Computed values

## a-Ta2O5, one Kr atom
r2SCAN on r2SCAN+rVV10 geometries results
remark: not checked against measurements; a learned potential made the glass
E(host + gas) − E(host) − E(free gas) at the most stable site (median of 5 cells): 0.87 eV